| formula | system | method | remark | energy to move that N into the electrode [eV] | number of electrons that the defect gives the bottom electrode's own atoms (Bader) | number of electrons that the defect gives the top electrode's own atoms (Bader) | Bader charge of the moved N [e] | depth of the moved N past the electrode's first metal plane [Å] |
|---|---|---|---|---|---|---|---|---|
| Pt(111)/w-Al₀.₆₇Sc₀.₃₃N(0001)/Pt(111) capacitor in short circuit | 8 cation planes thick, ordered alloy with zigzag chains of the rarer cation, fcc Pt strained to fit the film, abrupt single-domain model, polarized from bottom to top, with one N moved from the film's outermost layer into the electrode at the top interface, one per 55 Å², neutral cell | r²SCAN+rVV10 | not checked against measurements | 3.10 | 0.17 | 0.80 | -0.68 | 1.59 |